Formula  Case  Functional  Remark  l = 0 component of the spin population in the atom's PAW augmentation sphere [electrons]  Atomic p spin population (PAW sphere) [electrons]  net spin of d character in the atom's projector augmented-wave sphere [electrons]
amorphous InGaZnO4 quenched at 270 K/ps  Ga atom (neighbours O at 1.82, 1.82 and 1.83 Å; nearest metal Zn at 2.75 Å; 2.15 Å from the defect) with the most spin in its sphere at an O vacancy (charge +1; the missing O was bonded to 1 In, 1 Ga and 1 Zn; nearest metals Zn at 1.7 Å, Ga at 2.1 Å, In at 2.5 Å, Ga at 3.2 Å and Ga at 3.5 Å)  LAK on r2SCAN geometries  a learned potential made the glass; this form is never the stable one in HSE06  0.056  0.087  0.014